Simulation summary

Crystal & Symmetry & Theory & Absorptive part of the interband relative permittivity at 3 eV & Absorptive part of the interband relative permittivity at 5 eV \\
\hline
DyNi12B6 & R-3m & r2SCAN meta-GGA & 9.6 & 8.6 \\